At the PBEsol level, ordered Cd0.5Mg0.5S0.5Se0.5 in P3m1 shows a volume of 25.4 A^3/atom.